Q: What does LAK with a full core hole on r2SCAN geometries give for an O atom (of a hydroxyl; neighbours Ga at 2.09 Å (which has 5 O), Ga at 2.10 Å (5 O), Zn at 2.15 Å (4 O); H at 0.968 Å; 0.97 Å from the defect) at interstitial H (charge +1; as a hydroxyl; nearest metals Ga at 2.4 Å, Ga at 2.5 Å, Ga at 2.5 Å, Ga at 2.6 Å and Zn at 2.8 Å) in reduced-density amorphous InGaZnO4 (ρ = 5.24 g cm⁻³) (remark: such values missed their lab check; a learned potential made the glass)?
A: The shift in the O K-edge absorption threshold with respect to the same atom without the defect is 1.87 eV and the O K-edge NEXAFS centroid shift referenced to the same atom without the defect is 0.66 eV.